{"formula": "(001) Cs2Li2HfO4 surface", "sg": "Cmce", "xc": "DFT-r2SCAN", "specific surface energy [J/m²]": 0.37}
{"formula": "Zr5N4", "sg": "I4/m", "case": "(310) surface", "xc": "DFT-r2SCAN", "specific surface energy [J/m²]": 1.65}
{"formula": "(150) MgZn2O3 surface", "sg": "Immm", "xc": "DFT-r2SCAN", "specific surface energy [J/m²]": 1.13}
{"formula": "Os2Ga5Al", "sg": "Cmm2", "case": "(021) surface", "xc": "DFT-r2SCAN", "remark": "may be polar", "specific surface energy [J/m²]": 1.53}
{"formula": "MoTc2Si", "sg": "P4/mmm", "case": "(110) surface", "xc": "DFT-PBEsol", "specific surface energy [J/m²]": 2.51}
{"formula": "(100) NiCuBe2 surface", "sg": "Fm-3m", "case": "no spin", "xc": "DFT-r2SCAN", "specific surface energy [J/m²]": 2.34}
{"formula": "(331) half-Heusler LuNiBi surface", "sg": "F-43m", "case": "no spin", "xc": "DFT-r2SCAN", "remark": "may be polar", "specific surface energy [J/m²]": 1.41}
{"formula": "(103) CdZnSi2As4 surface", "sg": "I-4", "xc": "DFT-r2SCAN", "remark": "may be polar", "specific surface energy [J/m²]": 0.79}
{"formula": "(10-17) Sc4TiTaMo4C10 surface", "sg": "P-3m1", "xc": "DFT-r2SCAN", "specific surface energy [J/m²]": 1.83}
{"formula": "(011) Na4Al2TaNbO10 surface", "sg": "Pm", "xc": "DFT-r2SCAN", "specific surface energy [J/m²]": 1.23}
{"formula": "Fe2Al2SiB6", "sg": "Cmmm", "case": "(061) surface", "xc": "DFT-PBEsol", "specific surface energy [J/m²]": 1.66}
{"formula": "(101) Nd3Bi2O2 surface", "sg": "I4/mmm", "xc": "r²SCAN+rVV10", "specific surface energy [J/m²]": 0.90}
{"formula": "(210) NiP surface", "sg": "Fm-3m", "case": "no spin", "xc": "DFT-r2SCAN", "remark": "perhaps lowered by a distortion", "specific surface energy [J/m²]": 0.39}
{"formula": "Tl3In3Se2S4", "sg": "C2/m", "case": "(131) surface", "xc": "DFT-r2SCAN", "specific surface energy [J/m²]": 0.25}
{"formula": "(11-24) DyCuSi surface", "sg": "P63/mmc", "xc": "DFT-r2SCAN", "specific surface energy [J/m²]": 1.51}
{"formula": "(071) LiGe2Br5 surface", "sg": "Imm2", "xc": "r²SCAN+rVV10", "specific surface energy [J/m²]": 0.15}
{"formula": "(3-2-12) BaSr3In6Ga2Ge15 surface", "sg": "R3", "xc": "DFT-r2SCAN", "remark": "perhaps lowered by a distortion", "specific surface energy [J/m²]": 0.67}
{"formula": "Si2B7P7", "sg": "R3m", "case": "(10-14) surface", "xc": "DFT-r2SCAN", "remark": "may be polar", "specific surface energy [J/m²]": 1.79}
{"formula": "(10-17) Ba3Y4O9 surface", "sg": "R-3c", "xc": "DFT-r2SCAN", "specific surface energy [J/m²]": 1.03}
{"formula": "(001) CaY2Au6 surface", "sg": "I4/mmm", "xc": "DFT-r2SCAN", "specific surface energy [J/m²]": 1.06}
{"formula": "(0001) MnCo3 surface", "sg": "P63/mmc", "xc": "DFT-r2SCAN", "specific surface energy [J/m²]": 1.97}
{"formula": "(311) MnRuSn surface", "sg": "F-43m", "xc": "DFT-r2SCAN", "specific surface energy [J/m²]": 1.36}
{"formula": "(10-10) MgCdInAsSe2 surface", "sg": "P63mc", "xc": "DFT-r2SCAN", "specific surface energy [J/m²]": 0.45}
{"formula": "(01-14) W2Re6B surface", "sg": "P-3m1", "xc": "DFT-r2SCAN", "specific surface energy [J/m²]": 2.74}